{"formula": "OH-terminated α-cristobalite SiO2(101) with 4.9 single Si-OH groups per nm²", "case": "band of the C-C stretch of CH bonded to two C (mixed with the bend of CH bonded to two C; the 3rd highest in wavenumber of 4 such; one mode per cell) at the reacting site after the step O-H* + SiPh(OMe)3 → O-SiPh(OMe)2* + MeOH, lateral cell size 1.6 nm²", "xc": "r²SCAN+rVV10", "remark": "not checked against measurements; the product may have lower forms", "absolute IR intensity A per cell (E-field perpendicular to the surface) [km/mol]": 0.8}